First-principles data

Q: What does r2SCAN ΔSCF on r2SCAN+rVV10 geometries give for a surface Si atom (bonded to H, 4 Ni and Si; 0.1 Å above the adsorbate-free surface's top heavy atom) beside reacted SiH4 (split into SiH3 (on Ni and Si) and H (on Si)) on pristine NiSi(010) in the Pnma setting with b as the smallest lattice parameter (coverage = 0.89/nm2) (remark: its lab check passed, but had no case like this; the thin slab distorts; the surface is metastable, as it has a lower form; other products may be lower)?
A: The Si 2p3/2 binding energy (referenced to the Fermi level, calibrated to one measured line) is 99.17 eV, the Si 2p3/2 chemical shift referenced to the substrate's own Si 2p3/2 line is -0.40 eV, the initial-state Si 2p3/2 chemical shift referenced to the substrate signal is -0.49 eV and the Si 2p3/2 XPS shift due to final-state effects, measured from the substrate's own peak is 0.09 eV.

Q: What does transition-state theory with Eckart tunneling on PW6B95-D3(BJ)//ωB97X-D3(BJ) give for MoO2Br2 + CH3OH → MoO2(CH3O)Br + HBr (gas-phase protonolysis) (remark: the same calculation in ωB97M-V missed its lab check on rates)?
A: The log10 k_HPL at 100 °C (k in cm³/molecule/s) is -19.8, the log10 k_HPL at 200 °C (k in cm³/molecule/s) is -18.6, the log10 k_HPL at 300 °C (k in cm³/molecule/s) is -17.8 and the log10 k_HPL at 400 °C (k in cm³/molecule/s) is -17.2.

Task: estimate the transition-state theory on r2SCAN+rVV10 result for the reaction imidazole → N2C3H3* + H* (by N-H scission, opening one of the surface's Si-O bonds) on amorphous SiO2 with 4.1 OH per nm² (1.45 nm² cell, gas at 10 Pa) (remark: this method missed its lab check on sticking probabilities; one patch of a glass that a learned potential made; the product can fall back, so it assumes a further step that takes 1 s; the slab has a lower form; with estimated vibrations).
Answer: log10(r_net / s⁻¹) per site at 150 °C, competing reactions neglected -15.1, log10(r_net / s⁻¹) per site at 250 °C, competing reactions neglected -12.8, log10(r_net / s⁻¹) per site at 350 °C, competing reactions neglected -13.0 and log10(r_net / s⁻¹) per site at 450 °C, competing reactions neglected -13.2

Task: estimate the r2SCAN-D4//PBE0-D3(BJ) result for the gas-phase reaction SnH3(iPr) → SnH4 + propene (remark: not checked against measurements).
Answer: enthalpy of activation at 298 K (one step) 323.4 kJ/mol

Q: What does PBEsol on HSE06 geometries give for the model's 60 C atoms bonded to four Si in the 4H-SiC in a stack of Al2O3 on (0001) 4H-SiC (remark: atoms' shifts narrowly missed their lab check; one small model of the interface)?
A: The mean initial-state C 1s binding-energy shift (relative to the mean line inside the 4H-SiC) is -0.06 eV, the lowest initial-state C 1s binding-energy shift (relative to the mean line inside the 4H-SiC) is -0.50 eV and the highest initial-state C 1s binding-energy shift (relative to the mean line inside the 4H-SiC) is 0.20 eV.

Q: What does r2SCAN+rVV10//rev-vdW-DF2 give for the reaction Ir(cod)(Cp)* + O* → Ir(cod)* + cyclo[CH(O)CHCHCHCH]* on Ir(211) (cod: 1,5-cyclooctadiene) (remark: this method puts whole depositions too far uphill)?
A: The energy of reaction with all species adsorbed separately is -3.11 eV.

Task: estimate the PBEsol on r2SCAN+rVV10 geometries result for nitrogen substituting for oxygen at the 180-degree domain wall on (100) in tetragonal PbTiO3 (coherently strained on SrTiO3, defect in the -1 charge state at (0.5, 0.5, 0) of the non-polar reference cell, areal defect density on the wall 1/65 Å⁻²) (remark: not checked against measurements; uncorrected for its images' field, which can attract the wall).
Answer: Eb to the domain wall (positive if attractive) 0.148 eV and abs(E_domain 1 − E_domain 2) of the defect 0.001 eV

Q: What does LAK on r2SCAN geometries give for a Ga atom (bonded to 4 O; 1.79 Å from the defect) at an O vacancy (charge +2; the missing O was bonded to 1 Ga and 2 Zn; nearest metals Ga at 1.8 Å, Zn at 2.1 Å, Zn at 2.2 Å, Ga at 3.2 Å and Zn at 3.5 Å) in a-GaZnO (Ga:Zn = 1:1) (remark: such values missed their lab check; a learned potential made the glass; the sign means little, as η is near 1)?
A: The C_Q(⁷¹Ga) is 28.7 MHz.

Q: What does r2SCAN+rVV10//rev-vdW-DF2 give for Al(CH3)Cl(a) → AlCl(a) + CH3(a) at the Al-terminated Al3Ti(110) surface (remark: this method puts whole depositions too far uphill)?
A: The energy of reaction with all species adsorbed separately is 0.56 eV.

Q: What does r2SCAN give for hydrogen interstitial (H_i) in amorphous In-Ga oxide with In:Ga = 1:2 (Δμ = 0 relative to ½H2, EF = CBM, sample 6 with 180 atoms) (remark: a learned potential made the glass; the activation energy is too high, to judge by measurements)?
A: The sum of the lowest formation energy and the long-range migration barrier, charge +1 is 0.37 eV.

Task: estimate the PBE0-D3(BJ) result for the gas-phase reaction Te(OEt)2 + H2O → Te(OH)(OEt) + EtOH (remark: not checked against measurements; the barrier from the reactants' complex may be much higher).
Answer: single-step enthalpy barrier at 298 K from separated reactants 47.3 kJ/mol and ΔS_act at 298 K, 1 bar (one step, reactants at infinite separation) -153 J/(mol K)

Q: What does r2SCAN give for the H_i–Vac_Si pair in hafnon (hafnium(IV) silicate) (charge state -3) (remark: such values missed their lab check)?
A: The initial-state O 1s core-level binding energy shift relative to the pristine crystal for an atom 1.3 Å from the defect center is -1.29 eV, the initial-state O 1s core-level binding energy shift relative to the pristine crystal for an atom 1.8 Å from the defect center is -2.66 eV, the initial-state O 1s core-level binding energy shift relative to the pristine crystal for an atom 1.9 Å from the defect center is -2.68 eV, the initial-state O 1s core-level binding energy shift relative to the pristine crystal for an atom 2.0 Å from the defect center is -2.66 eV, the initial-state O 1s core-level binding-energy shift relative to the perfect crystal (single atom 3.2 Å from the defect center, lower value of the 2 inequivalent sites at that distance) is -0.89 eV and the oxygen 1s initial-state chemical shift in binding energy, referenced to the perfect lattice and averaged over the 2 atoms in the higher-valued of 2 distinct sets lying 3.2 Å from the centre of the defect is -0.73 eV.